We ran PBEsol+SOC on VTaMnGe (F-43m, no. 216) (on the lattice of VCrMnGe) and found that its density of states within about 0.2 eV of the Fermi level is 1.071 states/eV per atom and its largest spin moment on one atom is 0.001 μB.

We ran TM on Cu5SnSi (P4/mmm, no. 123) (remark: doubtful: it includes the strain energy of another functional's geometry) and found that its formation energy is -0.03 eV/atom.